formula, system, method, remark, a_iso(¹¹⁵In) [MHz], ¹¹⁵In hyperfine coupling tensor principal component (smallest in magnitude) [MHz], principal hyperfine parameter A_ii of ¹¹⁵In (second largest in magnitude) [MHz], ¹¹⁵In A-tensor principal value (largest by absolute value) [MHz]
amorphous InGaZnO4 (cooled at 270 K/ps), "In atom (neighbours O at 2.06, 2.10, 2.12, 2.14 and 2.21 Å; nearest metal Ga at 3.08 Å; 5.08 Å from the defect) at an O vacancy (charge +1; the missing O was bonded to 1 In, 1 Ga and 2 Zn; nearest metals Ga at 1.7 Å, In at 2.4 Å, Zn at 2.4 Å, Zn at 2.9 Å and Zn at 3.4 Å)", LAK on r2SCAN geometries, not checked against measurements; a learned potential made the glass; the structure isn't a minimum in HSE06; the isotropic part lacks core polarization; this form is never the stable one in HSE06, 53.0, 51.4, 51.8, 55.9
non-crystalline In–Ga–Zn oxide with [In]:[Ga]:[Zn] = 2:3:1, "In atom (neighbours O at 2.08, 2.08, 2.20, 2.23, 2.29 and 2.50 Å; nearest metal Ga at 3.03 Å; 3.99 Å from the defect) at interstitial H (charge 0; as H on metal; nearest metals Zn at 1.8 Å, Ga at 2.2 Å, In at 2.5 Å, Ga at 3.2 Å and Ga at 3.4 Å)", LAK on r2SCAN geometries, a learned potential made the glass; the structure isn't a minimum in HSE06; the isotropic part lacks core polarization; this form is never the stable one in HSE06, -45.6, -36.1, -49.8, -50.7
non-crystalline In–Ga–Zn oxide with [In]:[Ga]:[Zn] = 2:1:1, "In atom (neighbours O at 2.05, 2.05, 2.15, 2.16 and 2.29 Å; nearest metal Zn at 2.98 Å; 5.14 Å from the defect) at an O vacancy (charge +1; the missing O was bonded to 2 In and 1 Ga; nearest metals Ga at 1.8 Å, In at 2.1 Å, In at 2.4 Å, In at 2.8 Å and Ga at 3.4 Å)", HSE06 on r2SCAN geometries, not checked against measurements; a learned potential made the glass; this method's Ga and In couplings were 30 to 70% too small in two measured radicals; the isotropic part lacks core polarization; this form is never the stable one in HSE06, 67.5, 65.2, 65.3, 72.0
non-crystalline In–Ga–Zn oxide with [In]:[Ga]:[Zn] = 2:1:2, "In atom (neighbours O at 2.15, 2.15, 2.15, 2.16 and 2.17 Å; nearest metal Zn at 2.94 Å; 4.52 Å from the defect) at an O vacancy holding one H (charge 0; as H on metal; the missing O was bonded to 2 In and 1 Zn; nearest metals Zn at 1.8 Å, In at 2.1 Å, In at 2.4 Å, Zn at 2.9 Å and Ga at 3.6 Å)", HSE06 on r2SCAN geometries, not checked against measurements; a learned potential made the glass; this method's Ga and In couplings were 30 to 70% too small in two measured radicals; the isotropic part lacks core polarization; this form is never the stable one in HSE06, 43.8, 42.9, 43.5, 44.9
non-crystalline In–Ga–Zn oxide with [In]:[Ga]:[Zn] = 1:4:1, "In atom (neighbours O at 2.08, 2.14, 2.16 and 2.39 Å; nearest metal Zn at 3.24 Å; 2.04 Å from the defect) with the most spin in its sphere at an O vacancy (charge +1; the missing O was bonded to 1 In, 1 Ga and 1 Zn; nearest metals In at 2.0 Å, Ga at 2.1 Å, Zn at 2.2 Å, Ga at 3.3 Å and Ga at 3.7 Å)", HSE06 on r2SCAN geometries, not checked against measurements; a learned potential made the glass; this method's Ga and In couplings were 30 to 70% too small in two measured radicals; the isotropic part lacks core polarization; this form is never the stable one in HSE06, 4469, 4384, 4388, 4636
amorphous In-Ga-Zn oxide (In:Ga:Zn = 1:3:6), "In atom (neighbours O at 2.13, 2.13, 2.15, 2.16, 2.23 and 2.27 Å; nearest metal Zn at 3.07 Å; 3.29 Å from the defect) at an O vacancy holding one H (charge 0; as H on metal; the missing O was bonded to 1 Ga and 3 Zn; nearest metals Ga at 1.8 Å, Zn at 2.0 Å, Zn at 2.0 Å, Zn at 2.6 Å and In at 3.3 Å)", DFT-r2SCAN, not checked against measurements; a learned potential made the glass; this method's Ga and In couplings were 30 to 70% too small in two measured radicals; the isotropic part lacks core polarization; this form is never the stable one in HSE06, 50.0, 48.1, 48.2, 53.8
non-crystalline In–Ga–Zn oxide with [In]:[Ga]:[Zn] = 1:1:2, "In atom (neighbours O at 2.04, 2.13, 2.15, 2.19 and 2.23 Å; H at 2.19 Å; nearest metal In at 3.06 Å; 2.19 Å from the defect) at interstitial H (charge 0; as H on metal; nearest metals Zn at 1.7 Å, In at 2.2 Å, Zn at 2.4 Å, Zn at 2.6 Å and Zn at 3.2 Å)", LAK on r2SCAN geometries, a learned potential made the glass; the structure isn't a minimum in HSE06; the isotropic part lacks core polarization; this form is never the stable one in HSE06, -144, -130, -151, -153
In2O3 (amorphous), "In atom (neighbours O at 2.12, 2.14, 2.18, 2.21, 2.22 and 2.29 Å; nearest metal In at 3.00 Å; 4.63 Å from the defect) at an O vacancy holding one H (charge 0; as H on metal; the missing O was bonded to 3 In; nearest metals In at 1.6 Å, In at 2.1 Å, In at 2.4 Å, In at 3.1 Å and In at 3.8 Å)", LAK on r2SCAN geometries, not checked against measurements; a learned potential made the glass; the isotropic part lacks core polarization; this form is never the stable one in HSE06, 83.0, 78.0, 78.0, 93.0
non-crystalline In–Ga–Zn oxide with [In]:[Ga]:[Zn] = 10:1:1, "In atom (neighbours O at 1.97, 2.09, 2.10, 2.23 and 2.33 Å; nearest metal In at 3.13 Å; 2.97 Å from the defect) at interstitial H (charge 0; as H on metal; nearest metals Zn at 1.8 Å, In at 2.4 Å, Ga at 2.7 Å, In at 3.0 Å and Ga at 3.1 Å)", LAK on r2SCAN geometries, a learned potential made the glass; the isotropic part lacks core polarization; this form is never the stable one in HSE06, -26.5, -25.1, -26.0, -28.2
amorphous In-Zn oxide (In:Zn = 1:1), "In atom (neighbours O at 2.12, 2.12, 2.16, 2.17 and 2.19 Å; nearest metal Zn at 2.99 Å; 4.8 Å from the defect) at an O vacancy (charge +1; the missing O was bonded to 3 In and 1 Zn; nearest metals Zn at 1.8 Å, In at 2.1 Å, In at 2.1 Å, In at 2.9 Å and In at 3.1 Å)", LAK on r2SCAN geometries, not checked against measurements; a learned potential made the glass; it may ionize in a larger cell; the isotropic part lacks core polarization; this form is never the stable one in HSE06, 58.8, 57.6, 57.9, 60.9
amorphous indium-gallium oxide (1:1 In:Ga), "In atom (neighbours O at 2.14, 2.17, 2.18, 2.24, 2.27 and 2.37 Å; nearest metal Ga at 2.99 Å; 3.95 Å from the defect) at an O vacancy (charge +1; the missing O was bonded to 2 In and 1 Ga; nearest metals In at 2.1 Å, In at 2.3 Å, Ga at 3.3 Å, In at 3.4 Å and In at 3.6 Å)", HSE06 on r2SCAN geometries, not checked against measurements; a learned potential made the glass; it may ionize in a larger cell; this method's Ga and In couplings were 30 to 70% too small in two measured radicals; the isotropic part lacks core polarization; this form is never the stable one in HSE06, 121, 120, 120, 122
amorphous In-Ga-Zn oxide (In:Ga:Zn = 3:1:1), "In atom (neighbours O at 2.04, 2.06 and 2.12 Å; H at 2.29 Å; nearest metal In at 3.23 Å; 2.07 Å from the defect) with the most spin in its sphere at an O vacancy holding one H (charge 0; as H on metal; the missing O was bonded to 4 In; nearest metals In at 2.1 Å, In at 2.1 Å, In at 2.6 Å, In at 2.6 Å and In at 2.9 Å)", LAK on r2SCAN geometries, not checked against measurements; a learned potential made the glass; it may ionize in a larger cell; the isotropic part lacks core polarization; this form is never the stable one in HSE06, 4629, 4525, 4528, 4834
amorphous indium-zinc oxide (1:3 In:Zn), "In atom (neighbours O at 2.07, 2.08, 2.15, 2.17 and 2.31 Å; nearest metal Zn at 2.92 Å; 3.84 Å from the defect) at an O vacancy (charge +1; the missing O was bonded to 2 In and 2 Zn; nearest metals In at 1.8 Å, In at 2.3 Å, Zn at 2.5 Å, Zn at 2.9 Å and Zn at 2.9 Å)", HSE06 on r2SCAN geometries, not checked against measurements; a learned potential made the glass; it may ionize in a larger cell; this method's Ga and In couplings were 30 to 70% too small in two measured radicals; the isotropic part lacks core polarization; this form is never the stable one in HSE06, 104, 103, 103, 106
non-crystalline In–Ga–Zn oxide with [In]:[Ga]:[Zn] = 1:1:4, "In atom (neighbours O at 2.09, 2.10, 2.11, 2.16 and 2.22 Å; nearest metal Zn at 2.98 Å; 4.83 Å from the defect) at an O vacancy (charge +1; the missing O was bonded to 1 Ga and 2 Zn; nearest metals Ga at 1.8 Å, Zn at 2.0 Å, Zn at 2.3 Å, Zn at 3.1 Å and Zn at 3.1 Å)", LAK on r2SCAN geometries, not checked against measurements; a learned potential made the glass; the isotropic part lacks core polarization; this form is never the stable one in HSE06, 90.0, 87.0, 88.0, 96.0
amorphous indium-zinc oxide (1:2 In:Zn), "In atom (neighbours O at 2.03, 2.08 and 2.13 Å; nearest metal Zn at 2.66 Å; 3.22 Å from the defect) with the most spin in its sphere at an O vacancy holding one H (charge 0; as H on metal; the missing O was bonded to 3 Zn; nearest metals Zn at 1.6 Å, Zn at 1.7 Å, Zn at 2.8 Å, Zn at 3.1 Å and In at 3.2 Å)", HSE06 on r2SCAN geometries, not checked against measurements; a learned potential made the glass; this method's Ga and In couplings were 30 to 70% too small in two measured radicals; the isotropic part lacks core polarization; this form is never the stable one in HSE06, 2078, 1973, 1975, 2285
non-crystalline In–Ga–Zn oxide with [In]:[Ga]:[Zn] = 3:2:1, "In atom (neighbours O at 2.07, 2.09, 2.12 and 2.40 Å; nearest metal Ga at 2.92 Å; 2.31 Å from the defect) with the most spin in its sphere at an O vacancy holding one H (charge 0; as H on metal; the missing O was bonded to 3 In; nearest metals In at 2.0 Å, In at 2.3 Å, In at 2.5 Å, In at 3.0 Å and In at 3.5 Å)", DFT-r2SCAN, not checked against measurements; a learned potential made the glass; it may ionize in a larger cell; this method's Ga and In couplings were 30 to 70% too small in two measured radicals; the isotropic part lacks core polarization; this form is never the stable one in HSE06, 2539, 2480, 2484, 2654
amorphous indium-gallium oxide (3:1 In:Ga), "In atom (neighbours O at 2.10, 2.12, 2.13 and 2.20 Å; nearest metal Ga at 3.13 Å; 2.39 Å from the defect) at an O vacancy (charge +1; the missing O was bonded to 2 In and 1 Ga; nearest metals Ga at 2.0 Å, In at 2.3 Å, In at 2.4 Å, Ga at 2.9 Å and In at 3.5 Å)", LAK on r2SCAN geometries, not checked against measurements; a learned potential made the glass; it may ionize in a larger cell; the isotropic part lacks core polarization; this form is never the stable one in HSE06, 419, 409, 411, 439
amorphous In-Ga-Zn oxide (In:Ga:Zn = 4:1:1), "In atom (neighbours O at 2.07, 2.08, 2.15 and 2.18 Å; nearest metal In at 3.16 Å; 1.89 Å from the defect) with the most spin in its sphere at an O vacancy holding one H (charge 0; as H on metal; the missing O was bonded to 3 In and 1 Ga; nearest metals In at 1.8 Å, In at 1.9 Å, In at 2.5 Å, In at 3.3 Å and In at 3.4 Å)", LAK on r2SCAN geometries, not checked against measurements; a learned potential made the glass; it may ionize in a larger cell; the isotropic part lacks core polarization; this form is never the stable one in HSE06, 1760, 1697, 1702, 1881
non-crystalline In–Ga–Zn oxide with [In]:[Ga]:[Zn] = 3:1:2, "In atom (neighbours O at 2.13, 2.16, 2.22, 2.26 and 2.36 Å; nearest metal Zn at 3.09 Å; 2.0 Å from the defect) with the most spin in its sphere at an O vacancy (charge +1; the missing O was bonded to 1 In and 2 Zn; nearest metals In at 2.0 Å, Zn at 2.1 Å, Zn at 2.2 Å, In at 3.3 Å and Ga at 3.5 Å)", LAK on r2SCAN geometries, not checked against measurements; a learned potential made the glass; the isotropic part lacks core polarization; this form is never the stable one in HSE06, 2678, 2602, 2605, 2825
non-crystalline In–Ga–Zn oxide with [In]:[Ga]:[Zn] = 4:2:3, "In atom (neighbours O at 2.04, 2.04, 2.06 and 2.07 Å; nearest metal Ga at 3.26 Å; 4.85 Å from the defect) at an O vacancy (charge +1; the missing O was bonded to 1 In, 1 Ga and 1 Zn; nearest metals Ga at 1.9 Å, Zn at 2.4 Å, In at 2.5 Å, Zn at 2.9 Å and In at 3.5 Å)", HSE06 on r2SCAN geometries, not checked against measurements; a learned potential made the glass; it may ionize in a larger cell; this method's Ga and In couplings were 30 to 70% too small in two measured radicals; the isotropic part lacks core polarization; this form is never the stable one in HSE06, 161, 159, 159, 166
non-crystalline In–Ga–Zn oxide with [In]:[Ga]:[Zn] = 2:1:3, "In atom (neighbours O at 2.05, 2.13, 2.20 and 2.20 Å; nearest metal Zn at 3.18 Å; 3.45 Å from the defect) with the most spin in its sphere at an O vacancy holding one H (charge 0; as H on metal; the missing O was bonded to 2 In and 1 Zn; nearest metals Zn at 1.8 Å, In at 2.1 Å, In at 2.3 Å, In at 3.4 Å and Zn at 3.4 Å)", LAK on r2SCAN geometries, not checked against measurements; a learned potential made the glass; it may ionize in a larger cell; the isotropic part lacks core polarization; this form is never the stable one in HSE06, 1651, 1589, 1590, 1774
non-crystalline In–Ga–Zn oxide with [In]:[Ga]:[Zn] = 1:3:2, "In atom (neighbours O at 2.04, 2.05, 2.09 and 2.09 Å; nearest metal Ga at 2.83 Å; 4.62 Å from the defect) at an O vacancy holding one H (charge 0; as H on metal; the missing O was bonded to 2 Ga and 1 Zn; nearest metals Ga at 1.7 Å, Zn at 2.0 Å, Ga at 2.8 Å, Ga at 3.3 Å and Ga at 3.3 Å)", LAK on r2SCAN geometries, not checked against measurements; a learned potential made the glass; it may ionize in a larger cell; the isotropic part lacks core polarization; this form is never the stable one in HSE06, 174, 159, 165, 200
amorphous indium-gallium oxide (1:5 In:Ga), "In atom (neighbours O at 2.08, 2.09, 2.10, 2.22 and 2.38 Å; nearest metal Ga at 2.92 Å; 2.24 Å from the defect) at an O vacancy (charge +1; the missing O was bonded to 2 In and 2 Ga; nearest metals Ga at 2.1 Å, In at 2.2 Å, In at 2.2 Å, Ga at 2.6 Å and Ga at 3.1 Å)", HSE06 on r2SCAN geometries, not checked against measurements; a learned potential made the glass; this method's Ga and In couplings were 30 to 70% too small in two measured radicals; the isotropic part lacks core polarization; this form is never the stable one in HSE06, 1344, 1295, 1300, 1437
amorphous In-Ga-Zn oxide (In:Ga:Zn = 5:1:3), "In atom (neighbours O at 2.12, 2.19, 2.21, 2.26 and 2.26 Å; nearest metal In at 3.11 Å; 2.02 Å from the defect) with the most spin in its sphere at an O vacancy (charge +1; the missing O was bonded to 4 In; nearest metals In at 2.0 Å, In at 2.0 Å, In at 2.3 Å, In at 3.6 Å and In at 3.7 Å)", DFT-r2SCAN, not checked against measurements; a learned potential made the glass; it may ionize in a larger cell; this method's Ga and In couplings were 30 to 70% too small in two measured radicals; the isotropic part lacks core polarization; this form is never the stable one in HSE06, 1451, 1407, 1409, 1537
non-crystalline In–Ga–Zn oxide with [In]:[Ga]:[Zn] = 1:2:1, "In atom (neighbours O at 2.15, 2.16, 2.19, 2.22, 2.27 and 2.29 Å; nearest metal Ga at 2.99 Å; 7.05 Å from the defect) at an O vacancy holding one H (charge 0; as H on metal; the missing O was bonded to 1 In and 2 Ga; nearest metals Ga at 1.9 Å, Ga at 1.9 Å, Zn at 3.0 Å, Ga at 3.1 Å and Ga at 3.2 Å)", HSE06 on r2SCAN geometries, not checked against measurements; a learned potential made the glass; this method's Ga and In couplings were 30 to 70% too small in two measured radicals; the isotropic part lacks core polarization; this form is never the stable one in HSE06, 152, 148, 148, 159
non-crystalline In–Ga–Zn oxide with [In]:[Ga]:[Zn] = 5:1:6, "In atom (neighbours O at 2.10, 2.13, 2.15 and 2.17 Å; nearest metal Zn at 3.01 Å; 2.05 Å from the defect) with the most spin in its sphere at an O vacancy (charge +1; the missing O was bonded to 1 In and 3 Zn; nearest metals Zn at 1.8 Å, In at 2.0 Å, Zn at 2.5 Å, Zn at 2.8 Å and Zn at 3.7 Å)", DFT-r2SCAN, not checked against measurements; a learned potential made the glass; it may ionize in a larger cell; this method's Ga and In couplings were 30 to 70% too small in two measured radicals; the isotropic part lacks core polarization; this form is never the stable one in HSE06, 2658, 2585, 2588, 2801
amorphous indium-zinc oxide (5:1 In:Zn), "In atom (neighbours O at 2.05, 2.23, 2.27 and 2.30 Å; nearest metal In at 3.10 Å; 1.74 Å from the defect) with the most spin in its sphere at an O vacancy (charge +1; the missing O was bonded to 3 In and 1 Zn; nearest metals In at 1.7 Å, Zn at 2.4 Å, In at 2.7 Å, In at 2.9 Å and In at 2.9 Å)", LAK on r2SCAN geometries, not checked against measurements; a learned potential made the glass; it may ionize in a larger cell; the isotropic part lacks core polarization; this form is never the stable one in HSE06, 4144, 4081, 4088, 4263
amorphous indium-zinc oxide (2:1 In:Zn), "In atom (neighbours O at 2.12, 2.14, 2.15, 2.32, 2.40 and 2.45 Å; nearest metal Zn at 2.94 Å; 4.39 Å from the defect) at an O vacancy (charge +1; the missing O was bonded to 3 In; nearest metals In at 2.0 Å, In at 2.1 Å, In at 2.9 Å, In at 3.2 Å and In at 3.7 Å)", LAK on r2SCAN geometries, not checked against measurements; a learned potential made the glass; it may ionize in a larger cell; the isotropic part lacks core polarization; this form is never the stable one in HSE06, 115, 114, 114, 118